Calculated properties

Formula, Case, Theory, Remark, "ΔE_seg (reference: same defect in bulk CuAl₂, negative = segregation favored) [eV]"
diffusion of the interstitial C along the coincidence interface of Al-terminated θ-CuAl2(001) with N-terminated WC-type TaN(0001), "3:15 lattice match, 15° rotation, strains of 0.1% and -3.7% in TaN", DFT (r2SCAN), "this method missed its lab check; an idealized interface; metastable, as the host can rebuild around the defect", -0.53
diffusion of the interstitial F along the (101)[010] symmetric tilt grain boundary in θ-CuAl2, -, RPBE, not checked against measurements; a lower structure of the clean boundary exists, -0.51